r2SCAN+rVV10 gives 4H-SiC(0001):H (1 ML H on the top Si layer) after substitution of 1.0 H nm⁻² by I (0.98 nm² surface cell) (remark: on the hexagonally stacked one of this polytype's two terraces) a no. of broken back bonds (whole cell) of 0. r2SCAN+rVV10 gives α-quartz SiO2(10-10) with 7.6 vicinal silanols per nm², after replacing 7.6 OH per nm² by Cl (1.31 nm² surface cell) a no. of broken back bonds (whole cell) of 0. r2SCAN+rVV10 gives Cl adsorbed on clean Rh(100), coverage 10.5 nm⁻² (1.15 nm² surface cell) (remark: its electronic state is in doubt; r2SCAN+rVV10's magnetism here may be an artefact) a no. of broken back bonds (whole cell) of 0. r2SCAN+rVV10 predicts that S adsorbed on clean Ru(10-10), coverage 1.1 nm⁻² (0.92 nm² surface cell) (remark: r2SCAN+rVV10's magnetism here may be an artefact) has a no. of broken back bonds (whole cell) of 0. r2SCAN+rVV10 predicts that initially bare GaN(10-10), after adsorbing 6.1 Cl per nm² (0.99 nm² cell) (remark: a rebuilt layer, which a real surface needn't reach) has a no. of broken back bonds (whole cell) of 6.